We ran LAK on r²SCAN geometries on an O atom (neighbours Zn at 2.02 Å (which has 5 O), In at 2.22 Å (6 O), In at 2.24 Å (6 O), In at 2.32 Å (6 O); 2.56 Å from the defect) at interstitial H (charge -1; as H on metal; nearest metals Ga at 1.6 Å, In at 2.5 Å, In at 2.8 Å, In at 3.1 Å and Ga at 3.2 Å) in InGaZnO$_{4}$ in the amorphous phase (remark: such values missed their lab check; a learned potential made the glass; usually not the lowest form at this charge) and found that its NQCC C_Q for ¹⁷O is -1.66 MHz and its asymmetry parameter η of the electric field gradient tensor is 0.80.